DFT results

RaCu₂SnTe₄ (P3₁21) was studied in HSE, where its calculated minimum direct energy gap equals 1.14 eV.